Simulation summary

| Formula | Space group | Case | Theory | ΔE_sub [eV] |
|---|---|---|---|---|
| SrMgHfPt2 | I-4m2 | point defect Co(Pt), 1 in 10 | PET-OMat-S (machine-learned potential) | 2.3 |